Calculated properties

| formula | case | method | remark | result |
|---|---|---|---|---|
| amorphous InGaZnO4 of low density (5.53 g/cm³) | O atom (bonded to 1 In, 1 Ga and 1 Zn at 1.87 to 2.03 Å), defect-free, quenched sample 1 | r2SCAN with semicore states | such values missed their lab check; a learned potential made the glass | ¹⁷O quadrupolar coupling constant C_Q 4.01 MHz |
| amorphous In-Ga-Zn oxide (In:Ga:Zn = 2:1:1) | O atom (bonded to 3 In and 1 Ga at 2.07 to 2.20 Å), defect-free, quenched sample 6 | LAK on r2SCAN geometries | such values missed their lab check; a learned potential made the glass | ¹⁷O quadrupolar coupling constant C_Q 3.04 MHz |
| a-InZnO (In:Zn = 1:3) | O atom (bonded to 2 In and 2 Zn; 3.17 Å from the defect) at an O vacancy (charge +2; the missing O was bonded to 4 In; nearest metals In at 2.2 Å, In at 2.5 Å, In at 2.6 Å, In at 2.6 Å and Zn at 2.9 Å) | LAK on r2SCAN geometries | such values missed their lab check; a learned potential made the glass | ¹⁷O quadrupolar coupling constant C_Q 2.24 MHz |
| a-InZnO (In:Zn = 1:2) | O atom (bonded to 2 In and 2 Zn; 3.37 Å from the defect) at an O vacancy holding two H (charge +2; as one H on metal and a hydroxyl; the missing O was bonded to 2 In and 2 Zn; nearest metals Zn at 2.0 Å, In at 2.1 Å, In at 2.6 Å, Zn at 3.0 Å and Zn at 3.0 Å) | HSE06 on r2SCAN geometries | such values missed their lab check; a learned potential made the glass | ¹⁷O quadrupolar coupling constant C_Q 2.64 MHz |
| In-Ga-Zn oxide (amorphous, 3:1:1 metal atomic ratio) | O atom (bonded to 2 In, 1 Ga and 1 Zn at 1.98 to 2.27 Å), defect-free, melt-quenched sample 2 | HSE06 on r2SCAN geometries | such values missed their lab check; a learned potential made the glass | ¹⁷O quadrupolar coupling constant C_Q 1.97 MHz |
| In-Ga-Zn oxide (amorphous, 4:2:3 metal atomic ratio) | O atom (bonded to 1 In and 2 Ga at 1.84 to 2.31 Å), defect-free, melt-quenched sample 2 | r2SCAN with semicore states | such values missed their lab check; a learned potential made the glass | ¹⁷O quadrupolar coupling constant C_Q 5.77 MHz |
| a-InGaO (In:Ga = 1:1) | O atom (bonded to 1 In and 2 Ga; 2.56 Å from the defect) at an O vacancy holding one H (charge -1; as H on metal; the missing O was bonded to 3 In; nearest metals In at 1.6 Å, In at 2.1 Å, Ga at 3.1 Å, In at 3.5 Å and In at 3.6 Å) | HSE06 on r2SCAN geometries | such values missed their lab check; a learned potential made the glass; it may ionize in a larger cell; metals trap two of the electrons, and in HSE06 such forms are almost never as stable as charge +1 | ¹⁷O quadrupolar coupling constant C_Q 6.53 MHz |
| In-Ga-Zn oxide (amorphous, 1:4:1 metal atomic ratio) | O atom (bonded to 3 Ga; 3.13 Å from the defect) at an O vacancy (charge +2; the missing O was bonded to 3 Ga; nearest metals Ga at 2.0 Å, Ga at 2.1 Å, Ga at 2.2 Å, Ga at 2.9 Å and Ga at 3.5 Å) | HSE06 on r2SCAN geometries | such values missed their lab check; a learned potential made the glass; includes a lasting rearrangement of the glass | ¹⁷O quadrupolar coupling constant C_Q 3.67 MHz |
| In-Ga-Zn oxide (amorphous, 1:1:2 metal atomic ratio) | O atom (bonded to 1 In and 3 Zn; 2.19 Å from the defect) at an O vacancy (charge 0; the missing O was bonded to 2 In and 2 Zn; nearest metals Zn at 1.7 Å, In at 2.2 Å, In at 2.6 Å, Zn at 3.0 Å and Ga at 3.1 Å) | HSE06 on r2SCAN geometries | such values missed their lab check; a learned potential made the glass; the sign means little, as η is near 1 | ¹⁷O quadrupolar coupling constant C_Q -3.21 MHz |
| amorphous In-Ga-Zn oxide (In:Ga:Zn = 1:3:6) | O atom (bonded to 1 Ga and 3 Zn; 2.34 Å from the defect) at interstitial H (charge -1; as a hydroxyl; nearest metals Zn at 2.4 Å, Ga at 2.4 Å, Zn at 2.6 Å, Ga at 2.9 Å and Zn at 3.2 Å) | DFT-r2SCAN | such values missed their lab check; a learned potential made the glass; it may ionize in a larger cell; metals trap two of the electrons, and in HSE06 such forms are almost never as stable as charge +1 | ¹⁷O quadrupolar coupling constant C_Q -2.24 MHz; η_Q 0.81 |
| a-GaZnO (Ga:Zn = 5:1) | O atom (bonded to 2 Ga and 1 Zn; 2.57 Å from the defect) at an O vacancy holding one H (charge +1; as H on metal; the missing O was bonded to 3 Ga; nearest metals Ga at 1.7 Å, Ga at 1.8 Å, Ga at 2.2 Å, Ga at 3.5 Å and Ga at 3.5 Å) | LAK on r2SCAN geometries | such values missed their lab check; a learned potential made the glass | ¹⁷O quadrupolar coupling constant C_Q 3.85 MHz |
| In-Ga-Zn oxide (amorphous, 2:1:2 metal atomic ratio) | O atom (bonded to 3 In and 1 Zn at 1.93 to 2.34 Å), defect-free, melt-quenched sample 4 | LAK on r2SCAN geometries | such values missed their lab check; a learned potential made the glass | ¹⁷O quadrupolar coupling constant C_Q -1.32 MHz |
| a-InZnO (In:Zn = 1:5) | O atom (bonded to 4 Zn; 3.37 Å from the defect) at an O vacancy (charge +2; the missing O was bonded to 4 Zn; nearest metals Zn at 1.9 Å, Zn at 2.0 Å, Zn at 2.1 Å, Zn at 2.5 Å and Zn at 2.9 Å) | LAK on r2SCAN geometries | such values missed their lab check; a learned potential made the glass | ¹⁷O quadrupolar coupling constant C_Q 2.64 MHz |
| a-GaZnO (Ga:Zn = 2:1) | O atom (bonded to 3 Ga; 2.68 Å from the defect) at an O vacancy holding one H (charge +1; as H on metal; the missing O was bonded to 3 Ga; nearest metals Ga at 1.8 Å, Ga at 2.0 Å, Ga at 2.3 Å, Zn at 3.2 Å and Ga at 3.3 Å) | HSE06 on r2SCAN geometries | such values missed their lab check; a learned potential made the glass | ¹⁷O quadrupolar coupling constant C_Q 6.13 MHz |
| In-Ga-Zn oxide (amorphous, 5:1:3 metal atomic ratio) | O atom (bonded to 2 In and 2 Zn; 2.91 Å from the defect) at an O vacancy holding one H (charge +1; as H on metal; the missing O was bonded to 3 In and 1 Zn; nearest metals In at 2.0 Å, In at 2.4 Å, In at 2.5 Å, Zn at 2.9 Å and In at 3.4 Å) | HSE06 on r2SCAN geometries | such values missed their lab check; a learned potential made the glass; the structure isn't a minimum in HSE06 | ¹⁷O quadrupolar coupling constant C_Q 2.82 MHz |
| In-Ga-Zn oxide (amorphous, 4:1:1 metal atomic ratio) | O atom (bonded to 3 In; 2.96 Å from the defect) at an O vacancy holding two H (charge 0; as two H on metals; the missing O was bonded to 3 In and 1 Zn; nearest metals In at 2.1 Å, In at 2.1 Å, In at 2.1 Å, In at 3.3 Å and In at 3.8 Å) | HSE06 on r2SCAN geometries | such values missed their lab check; a learned potential made the glass; includes a lasting rearrangement of the glass | ¹⁷O quadrupolar coupling constant C_Q 4.66 MHz |
| In-Ga-Zn oxide (amorphous, 1:1:4 metal atomic ratio) | O atom (bonded to 1 In and 3 Zn; 3.11 Å from the defect) at an O vacancy holding one H (charge -1; as H on metal; the missing O was bonded to 4 Zn; nearest metals Zn at 1.9 Å, Zn at 2.1 Å, Zn at 2.1 Å, Zn at 2.8 Å and Zn at 3.0 Å) | DFT-r2SCAN | such values missed their lab check; a learned potential made the glass; it may ionize in a larger cell; metals trap two of the electrons, and in HSE06 such forms are almost never as stable as charge +1; the sign means little, as η is near 1 | ¹⁷O quadrupolar coupling constant C_Q 1.89 MHz; η_Q 0.94 |
| In-Ga-Zn oxide (amorphous, 3:1:2 metal atomic ratio) | O atom (bonded to 2 In, 1 Ga and 1 Zn; 2.67 Å from the defect) at an O vacancy holding two H (charge 0; as two H on metals; the missing O was bonded to 2 In and 1 Ga; nearest metals In at 1.8 Å, Ga at 2.1 Å, In at 2.4 Å, Ga at 3.1 Å and Zn at 3.4 Å) | LAK on r2SCAN geometries | such values missed their lab check; a learned potential made the glass; includes a lasting rearrangement of the glass | ¹⁷O quadrupolar coupling constant C_Q -2.12 MHz |
| amorphous In-Ga-Zn oxide (In:Ga:Zn = 5:1:6) | O atom (bonded to 2 In, 1 Ga and 1 Zn; 3.80 Å from the defect) at interstitial H (charge -1; as H on metal; nearest metals In at 2.1 Å, In at 2.2 Å, In at 2.2 Å, In at 2.9 Å and Zn at 2.9 Å) | LAK on r2SCAN geometries | such values missed their lab check; a learned potential made the glass; usually not the lowest form at this charge | ¹⁷O quadrupolar coupling constant C_Q 0.97 MHz |
| a-InGaO (In:Ga = 1:5) | O atom (bonded to 3 Ga; 3.16 Å from the defect) at an O vacancy (charge 0; the missing O was bonded to 1 In and 3 Ga; nearest metals Ga at 1.3 Å, In at 2.2 Å, Ga at 2.4 Å, Ga at 3.0 Å and In at 3.5 Å) | LAK on r2SCAN geometries | such values missed their lab check; a learned potential made the glass | ¹⁷O quadrupolar coupling constant C_Q 6.40 MHz |
| a-InGaO (In:Ga = 1:2) | O atom (neighbours Ga at 1.92 Å (which has 6 O), In at 2.08 Å (6 O), In at 2.13 Å (5 O); 3.02 Å from the defect) at interstitial H (charge -1; as H on metal; nearest metals In at 1.8 Å, Ga at 2.1 Å, Ga at 3.1 Å, Ga at 3.4 Å and Ga at 3.7 Å) | HSE06 on r2SCAN geometries | such values missed their lab check; a learned potential made the glass; usually not the lowest form at this charge | ¹⁷O quadrupolar coupling constant C_Q 5.11 MHz; η_Q 0.48 |
| a-GaZnO (Ga:Zn = 1:2) | O atom (bonded to 2 Ga and 1 Zn; 2.72 Å from the defect) at an O vacancy holding one H (charge +1; as H on metal; the missing O was bonded to 2 Ga and 2 Zn; nearest metals Ga at 1.7 Å, Zn at 2.5 Å, Zn at 2.7 Å, Zn at 3.4 Å and Ga at 3.6 Å) | DFT-r2SCAN | such values missed their lab check; a learned potential made the glass; includes a lasting rearrangement of the glass | ¹⁷O quadrupolar coupling constant C_Q 5.21 MHz; η_Q 0.63 |
| amorphous In-Zn oxide (In:Zn = 1:1) | O atom (bonded to 2 In and 2 Zn at 1.89 to 2.15 Å), defect-free, quenched sample 4 | HSE06 on r2SCAN geometries | such values missed their lab check; a learned potential made the glass | ¹⁷O quadrupolar coupling constant C_Q 1.75 MHz |
| In-Ga-Zn oxide (amorphous, 1:3:2 metal atomic ratio) | O atom (bonded to 2 Ga and 2 Zn; 3.81 Å from the defect) at an O vacancy (charge 0; the missing O was bonded to 2 In, 1 Ga and 1 Zn; nearest metals In at 1.8 Å, In at 1.9 Å, Ga at 2.2 Å, Zn at 2.5 Å and Ga at 3.6 Å) | HSE06 on r2SCAN geometries | such values missed their lab check; a learned potential made the glass | ¹⁷O quadrupolar coupling constant C_Q -2.96 MHz |
| a-InZnO (In:Zn = 5:1) | O atom (bonded to 3 In and 1 Zn at 2.14 to 2.22 Å), defect-free, melt-quenched sample 2 | HSE06 on r2SCAN geometries | such values missed their lab check; a learned potential made the glass | ¹⁷O quadrupolar coupling constant C_Q 1.97 MHz |
| amorphous In-Ga-Zn oxide (In:Ga:Zn = 3:2:1) | O atom (bonded to 2 In, 1 Ga and 1 Zn; 3.26 Å from the defect) at an O vacancy holding one H (charge +1; as H on metal; the missing O was bonded to 3 In and 1 Ga; nearest metals Ga at 2.1 Å, In at 2.2 Å, In at 2.3 Å, In at 2.6 Å and Zn at 3.6 Å) | DFT-r2SCAN | such values missed their lab check; a learned potential made the glass | ¹⁷O quadrupolar coupling constant C_Q -3.71 MHz; η_Q 0.24 |
| a-InGaO (In:Ga = 3:1) | O atom (bonded to 3 In; 3.39 Å from the defect) at interstitial H (charge +1; as a hydroxyl; nearest metals In at 2.5 Å, In at 2.7 Å, In at 2.7 Å, Ga at 2.8 Å and Ga at 2.9 Å) | HSE06 on r2SCAN geometries | such values missed their lab check; a learned potential made the glass; includes a lasting rearrangement of the glass | ¹⁷O quadrupolar coupling constant C_Q 4.84 MHz |
| am-In₂O₃ | O atom (bonded to 3 In at 2.04 to 2.14 Å), defect-free, melt-quenched sample 2 | LAK on r2SCAN geometries | such values missed their lab check; a learned potential made the glass | ¹⁷O quadrupolar coupling constant C_Q 5.16 MHz |
| a-GaZnO (Ga:Zn = 1:5) | O atom (bonded to 1 Ga and 3 Zn; 3.56 Å from the defect) at an O vacancy (charge 0; the missing O was bonded to 4 Zn; nearest metals Zn at 1.6 Å, Zn at 1.7 Å, Zn at 1.7 Å, Zn at 1.9 Å and Zn at 3.7 Å) | DFT-r2SCAN | such values missed their lab check; a learned potential made the glass | ¹⁷O quadrupolar coupling constant C_Q -3.03 MHz; η_Q 0.66 |